Calculations on Ni3Mn2P (space group R-3m) with DFT (r2SCAN) yield a plasma frequency of 3.30 eV, a rms Fermi velocity of 2.89 ×10⁵ m/s, a resistivity times mean free path of 14.8 ×10⁻¹⁶ Ω m², a lowest plasma frequency of 2.74 eV, a highest plasma frequency of 4.19 eV and a resistivity times mean free path along best axis of 10.3 ×10⁻¹⁶ Ω m². Calculations on In2Zn4La3 (space group C2/m) with DFT (r2SCAN) yield a plasma frequency of 2.62 eV, a rms Fermi velocity of 3.49 ×10⁵ m/s, a resistivity times mean free path of 27.8 ×10⁻¹⁶ Ω m², a lowest plasma frequency of 2.49 eV, a highest plasma frequency of 2.79 eV and a resistivity times mean free path along best axis of 24.0 ×10⁻¹⁶ Ω m².